First-principles data

Mg2Si2PSbAs2 (C2); DFT (PBEsol) (remark: doubtful); static εr 13.3
YScO4 (Cm, No. 8), (010) biaxial strain, ε = +1%; DFT (PBEsol); static εr 13.5
ZnTaVO6 (P1); DFT (PBEsol); static εr 11.5
RbZn2BO3Br2 (R32, No. 155); r²SCAN+D4; static εr 4.7